Calculated properties

According to r2SCAN+rVV10, BaMgAs<sub>2</sub>O<sub>7</sub> (P-1) has a theoretical E<sub>gap</sub> of 4.04 eV.
According to r2SCAN meta-GGA, CaYPd<sub>2</sub> (Fm-3m) has a theoretical E<sub>gap</sub> of 0.00 eV.
At the r2SCAN meta-GGA level, Ir<sub>3</sub>Be<sub>2</sub>Si (P-3m1) shows a theoretical E<sub>gap</sub> of 0.00 eV.
At the HSE06 hybrid DFT level, wurtzite CuH shows a theoretical E<sub>gap</sub> of 1.49 eV.
According to DD-r2SCANH with spin-orbit coupling, KCuO (Pnma) has a theoretical E<sub>gap</sub> of 3.74 eV.
According to r2SCAN meta-GGA, SrRhH2 (P4/mmm) has a theoretical E<sub>gap</sub> of 0.00 eV.
According to G0W0 with spin-orbit coupling, K2HgO2 (I4/mmm) has a theoretical E<sub>gap</sub> of 4.16 eV.
At the HSE06 hybrid DFT level, HfNF (R-3m) shows a theoretical E<sub>gap</sub> of 3.64 eV.
According to HSE06 hybrid DFT, TaBO<sub>4</sub> (I4<sub>1</sub>/a) has a theoretical E<sub>gap</sub> of 4.75 eV.
According to HSE06+D3, CsAgSe (P6<sub>3</sub>/mmc) has a theoretical E<sub>gap</sub> of 1.35 eV.
According to HSE06 hybrid DFT, Cs<sub>2</sub>TlBiF<sub>6</sub> (I4/m) has a theoretical E<sub>gap</sub> of 4.24 eV.
According to HSE06 hybrid DFT, ThSn<sub>2</sub>O<sub>6</sub> (P-31m) has a theoretical E<sub>gap</sub> of 5.01 eV.
According to r2SCAN meta-GGA, LuIr<sub>2</sub>Si<sub>2</sub> (P4/nmm) has a theoretical E<sub>gap</sub> of 0.00 eV.
At the DD-r2SCANH with spin-orbit coupling level, NaBaP (P-62m) shows a theoretical E<sub>gap</sub> of 1.87 eV.
According to HSE06 hybrid DFT, MgBe<sub>2</sub>F<sub>6</sub> (C2) has a theoretical E<sub>gap</sub> of 9.75 eV.
According to DFT (PBE), Li<sub>2</sub>TiNiAl<sub>4</sub> (P4/mmm) has a theoretical E<sub>gap</sub> of 0.00 eV.